Task: estimate the r²SCAN result for HfNiPtIn in F-43m.
Answer: states at Fermi level with spin-orbit coupling 0.58 per eV per atom